Calculated properties

Crystal; Space group; Theory; Calculated energy gap [eV]
MgCN2; R-3m, no. 166; rVV10; 3.65